When trigonal B2CTe in P3m1, trigonal is calculated with LAK (remark: doubtful: it includes the strain energy of another functional's geometry), the ΔHf is 0.88 eV per atom. We ran r2SCAN on tetragonal MgCdPb2O4 in I4mm, tetragonal (remark: doubtful: it includes the strain energy of another functional's geometry) and found that its ΔHf is -1.45 eV per atom. When Ti4VN5 in R-3m is calculated with PBEsol, the ΔHf is -1.80 eV per atom. When rhombohedral TlGaPAs in R3m, rhombohedral is calculated with PBE, the ΔHf is -0.03 eV per atom. When rhombohedral InAl6Sb7 in R3m, rhombohedral is calculated with RPBE, the ΔHf is -0.19 eV per atom. When tetragonal CoNiCu in I4mm, tetragonal is calculated with PBEsol (remark: doubtful: it includes the strain energy of another functional's geometry), the ΔHf is 0.08 eV per atom. When cubic BST50 in Fm-3m, cubic is calculated with PBE (remark: doubtful: it includes the strain energy of another functional's geometry), the ΔHf is -3.09 eV per atom. We ran revTPSS on rhombohedral BaPbOS in R3m, rhombohedral (remark: doubtful: it includes the strain energy of another functional's geometry) and found that its ΔHf is -1.50 eV per atom. When orthorhombic Ag2MnCrF7 in Imma, orthorhombic is calculated with PBE+U, the ΔHf is -2.38 eV per atom. When InVO4 in Cmmm is calculated with PBE, the ΔHf is -1.83 eV per atom. When hexagonal GeSiO4 in P6_3, hexagonal is calculated with MACE-MPA-0 (machine-learned potential), the ΔHf is -2.36 eV per atom. We ran PET-OMAD-S (machine-learned potential) on rhombohedral Zr5Al2C3 in R-3m, rhombohedral and found that its ΔHf is -0.77 eV per atom. When trigonal Ga4Te2SeS in P3m1, trigonal is calculated with vdW-DF-C09, the ΔHf is -0.45 eV per atom. We ran PBE on tetragonal PbSi6C7 in I-4m2, tetragonal and found that its ΔHf is 0.06 eV per atom. When tetragonal LiBiHf2O6 in P4/mmm, tetragonal is calculated with LDA (remark: doubtful: it includes the strain energy of another functional's geometry), the ΔHf is -2.88 eV per atom. When trigonal Au4Cu5Sn3 in P3m1, trigonal is calculated with r2SCAN (remark: doubtful: it includes the strain energy of another functional's geometry), the ΔHf is 0.08 eV per atom.